BaSeO3 [P2_1/m, #11], electron carriers by HSE06 + spin-orbit coupling -> highest power factor over relaxation time (300 K) 9.7 ×10¹⁰ W/(m K² s), highest power factor over relaxation time (600 K) 23 ×10¹⁰ W/(m K² s), highest power factor over relaxation time (900 K) 33 ×10¹⁰ W/(m K² s)
CuZn2AlTe4 [I-42m] by DFT-HSE06 -> electronic permittivity 7.59, refractive index 2.75, birefringence 0.002, reflectance below the gap 0.218, electronic polarisability 36.2 Å³ per formula unit
Ag2CaF8 [I422, #97], at T = 300 K by DFT-r2SCAN -> lattice thermal conductivity 1.5 W/(m K), isotopically pure lattice thermal conductivity 1.5 W/(m K), lattice thermal conductivity in 100 nm grains 1.3 W/(m K), lattice thermal diffusivity 0.62 mm²/s, isochoric heat capacity 2.41 MJ/(m³ K), heat capacity weighted anharmonic linewidth percent of frequency 4.3
kesterite SnZnCu2S4 by DFT-r2SCAN -> largest longitudinal e 0.21 C/m², largest longitudinal d 2.4 pC/N, largest shear d 5.0 pC/N, size of hydrostatic d 0.0 pC/N, largest longitudinal g 23.1 mV m/N, largest thickness coupling k2 0.3 %